PBEsol predicts that CdS (Cmc21) has a K_0 of 62 GPa. As measured, CdS (hexagonal, P63mc) has a bulk modulus of 59 GPa (293 K, polycrystal average from single-crystal data).